First-principles data

Formula & Symmetry & System & Functional & Remark & Result \\
\hline
ordered GaP₀.₅Sb₀.₅ & P4̄m2 & - & PBE+D3(BJ) & doubtful: the gap is so narrow that the bands may be crossed or inverted & theoretical smallest valence-to-conduction band gap at the same k-point 0.072 eV \\
Cs₂KMn₂O₄ & Cmcm & - & DFT (r2SCAN) & - & largest local magnetic moment (spin contribution) 3.500 μ_B \\
ordered Hg₀.₁₂₅Mg₀.₈₇₅Te & Pm & - & DFT (r2SCAN) & - & directionally averaged hole effective mass (harmonic mean) 0.440 mₑ \\
MoCrB₈ & C2/m & under uniaxial strain of +1.6% in the [010] direction, other dimensions fixed & DFT-PBEsol & - & electronic density of states near the Fermi level (within about 0.2 eV) 0.112 states/eV per atom; ΔE vs. the undeformed cell 2.842 meV atom⁻¹; uniaxial stress σ (positive in tension) 7.572 GPa \\
Ta₇TiC₈ & Pmmm & - & PET-OMat-S (machine-learned potential) & - & isotropic shear modulus μ (Hill approximation) 178.6 GPa; Hill-averaged Young's modulus 450.0 GPa; VRH Poisson's ratio 0.260; polycrystalline longitudinal sound velocity 6.465 km s⁻¹; transverse wave speed c_T in a polycrystalline solid 3.683 km s⁻¹; Θ_D (elastic) 546.0 K \\
Ga₂S₃ & R3̄c & - & DFT-PBE & - & frequency of the lowest Γ-point optical mode (negative values denote imaginary frequencies) 65.54 cm-1 \\
Pd2BiAs & P-6m2 & - & DFT-PBE & - & volume 21 A^3/atom \\
LaSc₂AlO₆ & R32 & - & DFT-PBE & - & volume 13 A^3/atom \\
Au4InSn & R3 & - & DFT-PBEsol & - & unit-cell parameter a 5.496 Å; length of lattice vector c 13.34 Å; ρ 14.57 g cm⁻³; average nearest-neighbor distance ⟨d_NN⟩ 2.812 Å \\
Cd₃SnS₂Se₂ & P3m1 & - & RPBE & - & enthalpy of formation -0.6 eV per atom \\
Bi₂RuAlO₆ & P4/mmm & - & DFT-PBEsol & - & ρ 9.345 g cm⁻³; average nearest-neighbor distance ⟨d_NN⟩ 2.053 Å; unit-cell parameter a 3.839 Å; length of lattice vector c 7.742 Å; average nearest-neighbor distance at the 12-coordinate Bi site 2.723 Å \\
Pb₂Sn₂Se₃S & I4/mmm & under 0.5 GPa pressure & DFT (r2SCAN) & - & ΔV/V_0 -0.916 % \\
YBiAl₂O₆ & R32 & - & DFT-PBE & - & ρ 6.931 g cm⁻³; average nearest-neighbor distance ⟨d_NN⟩ 1.999 Å; unit-cell parameter a 5.362 Å; length of lattice vector c 12.93 Å; average nearest-neighbor distance at the 3-coordinate Bi site 2.355 Å \\
WMoGe₂Si₂ & Cmmm & - & LAK & - & volume 14 A^3/atom \\
PtCuAl₄ & Cmmm & - & WC & doubtful: it includes the strain energy of another functional's geometry & enthalpy of formation -0.3 eV per atom \\
GeZrSi₂O₈ & I4̄m2 & - & DFT (LDA) & - & electron band mass 0.37 mₑ \\
ordered Mg₀.₄Cd₀.₆Te & R3m & uniaxial strain ε = -2% along [0001] & DFT (r2SCAN) & - & volume 34 A^3/atom \\
HfGe₂SiO₈ & Pm & under biaxial strain of -0.8% in the (001) plane & r2SCAN+rVV10 & doubtful: it includes the strain energy of another functional's geometry & ΔE vs. the undeformed cell 0.131 meV atom⁻¹ \\
CoMoS₂Se₂ & Cm & - & DFT (LDA) & - & volume 17 A^3/atom \\
AlBN₂ & Pmmn & - & DFT (LDA) & doubtful & directionally averaged hole effective mass (harmonic mean) 1.017 mₑ \\
VNbC₂ & P6̄m2 & under biaxial strain of -1% in the (0001) plane & DFT-PBE & - & volume 10 A^3/atom \\
CuFeOS & Pm & - & BLYP & doubtful: it includes the strain energy of another functional's geometry & enthalpy of formation -0.5 eV per atom \\
ordered Ge₀.₂Si₀.₈C & I4̄m2 & uniaxial strain ε = -1.2% along [110] & DFT (LDA) & - & directionally averaged hole effective mass (harmonic mean) 0.486 mₑ; ΔE vs. the undeformed cell 1.544 meV atom⁻¹; uniaxial stress σ (positive in tension) -3.947 GPa \\
B2 PtAl & Pm-3m & - & TPSS & - & volume 15 A^3/atom \\
Ti₄Nb₄C₅ & Cm & under biaxial strain of +2.4% in the (001) plane & PET-OMat-S (machine-learned potential) & - & ΔE vs. the undeformed cell 17.15 meV atom⁻¹; mean in-plane normal stress in the tension-positive convention 8.539 GPa \\
Ge2SeTe & - & sheet, +1% uniaxial strain in its plane, at right angles to a shortest lattice vector & r2SCAN+rVV10 & - & IP 4.3 eV \\
La2ScLuO6 & P3m1 & - & DFT-PBE & - & volume 15 A^3/atom \\
In2GaAlN4 & I-4 & - & rVV10 & - & theoretical bandgap energy 0.9 eV \\
CaMgCl₄ & C2/m & - & PBE+D3(BJ) & - & incompressibility 19 GPa \\
Cs₃Mn₂VO₈ & P3̄m1 & - & PBE+U & - & enthalpy of formation -1.8 eV per atom \\
In5AlP6 & Cm & - & PBE+D3 & doubtful: it includes the strain energy of another functional's geometry & enthalpy of formation -0.3 eV per atom \\
ordered W₀.₂₅Mo₀.₇₅Se₂ & Pmm2 & under biaxial strain of -1.5% in the (010) plane & r2SCAN+rVV10 & - & unit-cell parameter a 3.261 Å; unit-cell edge length b 13.21 Å; length of lattice vector c 5.649 Å; ρ 7.532 g cm⁻³; average nearest-neighbor distance ⟨d_NN⟩ 2.521 Å; d_min(W–first shell) 2.520 Å \\